Calculated properties

* Ta2AlC MAX phase (P63/mmc): HSE (remark: not checked against measurements) resistivity–mean free path product for transport along a, constant-λ approximation 10.2 ×10⁻¹⁶ Ω m², resistivity–mean free path product for transport along c, constant-λ approximation 47.3 ×10⁻¹⁶ Ω m², orientation-averaged ρ₀λ figure of merit in the constant-mean-free-path approximation 13.9 ×10⁻¹⁶ Ω m²
* L21 Ni2TaAl, r2SCAN-relaxed structure: r2SCAN with spin–orbit coupling (remark: the lattice has imaginary phonons at 295 K in one or more functionals) resistivity–mean free path product, constant-λ approximation 12.0 ×10⁻¹⁶ Ω m²
* TiCuGe (Pnma), r2SCAN structure, axes b < a < c: LAK resistivity–mean free path product for transport along a, constant-λ approximation 13.7 ×10⁻¹⁶ Ω m², product of bulk resistivity and electron mean free path for current along b, with constant mean free path 24.6 ×10⁻¹⁶ Ω m², resistivity–mean free path product for transport along c, constant-λ approximation 24.6 ×10⁻¹⁶ Ω m², ρλ product (constant mean free path, from the direction-averaged conductivity) 19.5 ×10⁻¹⁶ Ω m²
* phi-AgIn2 (I4/mcm), r2SCAN structure: GGA-PBEsol resistivity–mean free path product for transport along a, constant-λ approximation 9.41 ×10⁻¹⁶ Ω m², resistivity–mean free path product for transport along c, constant-λ approximation 9.96 ×10⁻¹⁶ Ω m², ρλ product (constant mean free path, from the direction-averaged conductivity) 9.58 ×10⁻¹⁶ Ω m²